Calculated properties

HSE06 at r2SCAN's lattice gives S on C's site next to vanadium (V, which isn't a vacancy) on Si's site in 4H-SiC (P63mc) (4H polytype, charge 0, Cs but nearly C3v symmetry) a mean separation of the defect's sulfur atom from 3 neighbouring silicon atoms of 2.168 Å.